Simulation summary

HSEsol run on ScPt5Zn4 (P4/mmm) finished: density of states within about 0.2 eV of the Fermi level = 0.244 states/eV per atom
DFT (PBEsol) run on Sr3PtGa3Ge2(10-10) slab (P-62m), thickness t = 12.4 Å finished: mean distance to the nearest neighbour = 2.813 Å, distance between the film's outermost nuclei = 11.48 Å, shortest distance between two atoms = 2.673 Å
DFT (PBEsol) run on Sc2TiMnSi2(0 0 1) slab (P-4m2), thickness t = 7.0 Å finished: work function = 2.83 eV
hybrid DFT (HSE06) run on Ta3W3B4 (C2), V_{B}⁰ center (site 2 of 3), 30-site supercell finished: density of states within about 0.4 eV of the Fermi level = 0.234 states/eV per atom
rev-vdW-DF2 run on NiAl12 (Im-3), V_{Ni}⁰ center, 52-site supercell finished: density of states within about 0.4 eV of the Fermi level = 0.396 states/eV per atom
BEEF-vdW run on MgZr4N5 (I4/m), C substituting for N (next to 2 Mg and 4 Zr), 1 in 15 finished: substitution energy = 1.98 eV
hybrid DFT (HSE06) run on Ti3CrN4 (Pmmm), neutral Cr vacancy, 32-atom cell (remark: doubtful) finished: net spin moment of the cell = 6.01 μB
DFT (r2SCAN) run on MoMnAs, (110) film, ~8 Å thick, indexed on the ordered crystal's axes, outermost Mn replaced by Cr (remark: doubtful) finished: density of states within about 0.2 eV of the Fermi level = 0.528 states/eV per atom, spin polarisation near the Fermi level = 4.56 %, largest spin moment on one atom = 2.784 μB
hybrid DFT (HSE06) run on RbKCa2Sb2 (P4mm), Sr substituting for Rb, 1 in 4 finished: calculated widest gap near the Fermi level = 1.238 eV, calculated gap between filled and empty levels = 0.099 eV, net spin moment of the cell = 0.999 μB, largest spin moment on one atom = 0.034 μB
hybrid DFT (HSE06) run on Pu2Ni2In (P4/mbm) (remark: not the ground state) finished: magnetic moment = 2.05 μB per atom
DFT (r2SCAN) run on CaY5Ag3 (Amm2) finished: volume = 27.8 Å³ per atom
DFT-LDA run on CaAlSi(1 0 0) slab (I4_1md), thickness t = 12.6 Å finished: density of states within about 0.2 eV of the Fermi level = 0.417 states/eV per atom
MACE-MPA-0+D3(BJ) (machine-learned potential) run on SrTl2O2 (R-3m) finished: bulk modulus = 23 GPa
DFT-LDA run on In3GaAl8As12 (Cm) (remark: doubtful: it includes the strain energy of another functional's geometry) finished: formation energy = -0.38 eV per atom
DFT (PBEsol) run on Hf4ZrC2N3 (I4mm) finished: density of states within about 0.4 eV of the Fermi level = 0.252 states/eV per atom
vdW-DF3-opt1 run on ordered ScSbSe1.5Te1.5 (Cm), sheet, number of layers: 1 (remark: doubtful) finished: ionization energy = 5.07 eV
hybrid DFT (HSE06) run on Mn4FeNi5(1 1 0) slab (C2/m), thickness t = 7.7 Å finished: magnetic moment = 2.40 μB per atom
DFT (r2SCAN) run on Ti2Mo2AlC3 (P3m1), N_{C} center (site 6 of 6), 5.56% N doping finished: density of states within about 0.4 eV of the Fermi level = 0.419 states/eV per atom
PET-OMat-S (machine-learned potential) run on Mn2AlB2 (P4/mbm), Ti_{Mn} center, 1-in-12 replacement finished: substitution energy = 0.12 eV
AM05 run on Ru2ZnAl3 (P4/mmm), Ag_{Zn} center, 1-in-4 replacement (remark: doubtful: it includes the strain energy of another functional's geometry) finished: substitution energy = 0.16 eV
DD-RSH-CAM run on Lu2Ge2O7 (C2/m) finished: calculated band gap = 7.51 eV
hybrid DFT (HSE06) run on CaGa4O7 (C2/c), Se_{O} center (site 1 of 4), 1-in-14 replacement (remark: doubtful: it includes the strain energy of another functional's geometry) finished: substitution energy = 3.81 eV
DFT (r2SCAN) run on Cd4Hg2S5Se (P3m1), V_{Cd}⁰ center (site 4 of 4), 36-atom supercell, elemental reference states finished: formation energy = 4.21 eV
rev-vdW-DF2 run on ε-InSe, sheet, thickness of 3 layers finished: electron effective mass = 0.13 electron masses